Calculated properties

compound, case, method, result
first transition state in the aqueous oxidation of the Ge-Si bond of GeH(SiH3)2-SiH3 (a cluster model of SiGe) by H2O2 with NH3, "3 further explicit waters, etchant at 1 mol/L, its parts already together, multistep oxidation; at this point: Si-O forms", B3LYP-D4/C-PCM, Ge(central)–Si(leaving) bond length 2.387 Å; magnitude of the imaginary frequency ν‡ 59 1/cm
the second intermediate in the aqueous oxidation of the Ge-Si bond of Ge(SiH3)(OH)F-SiH3 (a cluster model of SiGe) by H2O2, "3 further explicit waters, etchant at 1 mol/L, multistep oxidation; at this point: with the bond broken and nothing in its place", B3LYP-D4/C-PCM, Ge(central)–Si(leaving) bond length 5.368 Å